DFT results

DFT-PBEsol gives a rhombohedral YKTe2(10-10) slab (space group R-3m, rhombohedral) (5.1 Å thin film) a calculated lowest direct bandgap of 0.646 eV. MACE-MPA-0 (machine-learned potential) gives a tetragonal ZnIr2Sc3(101) slab (space group P4/mmm, tetragonal) (9.1 Å thin film) a specific surface energy of 1.76 J m⁻². DFT-r2SCAN predicts that a tetragonal Al2Ga3As5(100) slab (space group I-4m2, tetragonal) (6.0 Å thin film) has an EA of 4.85 eV. r2SCAN+D3(BJ)-ATM gives a monoclinic ZnSr2O3(001) slab (space group C2/c, monoclinic) (5.9 Å thin film) a VBM depth below vacuum of 4.50 eV. DFT (LDA) predicts that CoSn8 (space group P31m) has an electronic DOS in a window of about ±0.4 eV centered on the Fermi energy of 0.582 states/eV per atom. r2SCAN+D3(BJ)-ATM gives Ti replacing Sc (site 1 of 3) in monoclinic Al4GaSc3N8 (space group Cm, monoclinic) (1/6 substitution) a calculated largest spacing between adjacent energy levels near the Fermi level of 3.104 eV and a calculated occupied-unoccupied gap of 0.428 eV. HSEsol predicts that a neutral Pd-on-W antisite in MgWPd6 (space group P4/mmm) (32-atom cell) has an electronic DOS in a window of about ±0.4 eV centered on the Fermi energy of 0.367 states/eV per atom. PET-OMat-S (machine-learned potential) gives a neutral Zn-on-La antisite defect in tetragonal Zn3La2Ca (space group P4/mmm, tetragonal) (24-atom simulation cell, with respect to the elemental phases) a formation energy of 0.93 eV. SOGGA gives tetragonal CuIrSc2 (space group P4/mmm, tetragonal) an electronic DOS in a window of about ±0.4 eV centered on the Fermi energy of 0.610 states/eV per atom. SG4 gives the (110) surface of ZrPtIn (space group F-43m) (6.7 Å film) a WF of 3.80 eV. DD-RSH-CAM gives rhombohedral KBr3 (space group R-3m, rhombohedral) a calculated largest spacing between adjacent energy levels near the Fermi level of 4.938 eV and a calculated occupied-unoccupied gap of 4.938 eV. DFT-r2SCAN gives tetragonal Cu7Ag3 (space group P4mm, tetragonal) a volume of 13.2 Å³ per atom.